Simulation summary

α-In2Se3-type monolayer of AlInS3 (S-Al-S-In-S from the bottom), polar structure (tetrahedral metal below), homogeneous polarization reversal with the lattice held fixed | HSE06 on r2SCAN+rVV10 geometries (remark: not checked against measurements; not at this method's own saddle) | switching barrier (from the polar form) 277.71 meV per 5-atom cell
monolayer of Ga2S2Se adopting the α-In2Se3 structure, layer sequence S–Ga–Se–Ga–S from top to bottom, coherent switching, fixed cell | HSE06 on r2SCAN+rVV10 geometries (remark: not checked against measurements; not at this method's own saddle) | switching barrier 56.51 meV per 5-atom cell
an α-In2Se3-type monolayer of Al2SeTe2 (Se-Al-Te-Al-Te from the bottom), the polar form is the one with its fourfold metal below, uniform polarization reversal at fixed lattice | PBEsol (remark: not checked against measurements; rough, as the gap is nearly or fully closed; the gap closes away from the polar form, so it's sensitive to the k-mesh) | switching barrier (from the polar form) 116.37 meV per 5-atom cell | switching barrier (back from the reversed form) 41.04 meV per 5-atom cell